Simulation summary

amorphous SiCN:H dielectric whose H atomic fraction is 39% (represented by Si₃₆N₂₂C₂₈H₅₄), reaction Si-CH3 + HCl → Si-Cl + CH4 of one molecule with one Si-CH3 bond, at one 1.87 Å bond picked for a low transition state and for a low product, with the attacked Si bonded to 2 N and 2 C, and the leaving C to 3 H and 1 Si at angles of 110°, 111° and 113° to the bond by transition-state theory on r2SCAN+rVV10 (remark: not checked against measurements; the glass is a bond-switching model; the highest of 2 saddles; no tunnelling or back reaction) => lg A at 25 °C (prefactor A in s⁻¹, incl. ZPVE contribution) 13.6, log₁₀ k (k in s⁻¹, from the reactant complex, 400 °C) 7.8, common logarithm of the rate per bond in s⁻¹ at sorption equilibrium with 1 bar of gas at 400 °C -0.2, lg A at 400 °C (prefactor A in s⁻¹, incl. ZPVE contribution) 13.1, log₁₀ k (k in s⁻¹, from the reactant complex, 900 °C) 9.9, common logarithm of the rate per bond in s⁻¹ at sorption equilibrium with 1 bar of gas at 900 °C 2.5
organosilica glass (SiCOH) with Si:CH3 = 3:2 (model composition Si₂₇C₁₈O₄₅H₅₄), reaction Si-CH3 + CH3OH → Si-OCH3 + CH4 of one molecule with one Si-CH3 bond, one representative site, d(Si–C) = 1.83 Å, attacked Si bound to 3 O + 1 C, leaving C to 3 H + 1 Si, ∠Si–C–X = 109°, 111°, 112° by transition-state theory on r2SCAN+rVV10 (remark: not checked against measurements; the glass is a bond-switching model; no tunnelling or back reaction) => lg A at 25 °C (prefactor A in s⁻¹, incl. ZPVE contribution) 14.4, log₁₀ k (k in s⁻¹, from the reactant complex, 400 °C) -2.9, common logarithm of the rate per bond in s⁻¹ at sorption equilibrium with 1 bar of gas at 400 °C -8.5, lg A at 400 °C (prefactor A in s⁻¹, incl. ZPVE contribution) 13.2, log₁₀ k (k in s⁻¹, from the reactant complex, 900 °C) 3.6, common logarithm of the rate per bond in s⁻¹ at sorption equilibrium with 1 bar of gas at 900 °C -2.9